r²SCAN on PBEsol geometries predicts that randomly distributed substitutional V on Ni sites in NiSi (space group Pnma) (6% Ni-site defects, equivalent to 3.1 in every 100 lattice sites, spins initialized ferromagnetically) (remark: this functional tends to overestimate metals' moments) has an average magnitude of the atomic magnetic moments of 0.02 μB and a maximum absolute atomic magnetic moment of 0.89 μB. r²SCAN on PBEsol geometries gives non-crystalline Ni45Al30O25 (melt-quench amorphous model, starting magnetic order ferromagnetic) (remark: its elements have begun to separate, so it may depend on the cell's size; this functional tends to overestimate metals' moments; a learned potential made the glass) an average absolute atomic magnetic moment of 0.14 μB and a maximum atomic magnetic moment magnitude of 0.95 μB.